Within HSE06 hybrid DFT, C5FeS5 in C2/c is found to have a computed smallest direct gap of 2.897 eV and a hole effective mass mh* harmonically averaged over directions of 1.982 m₀.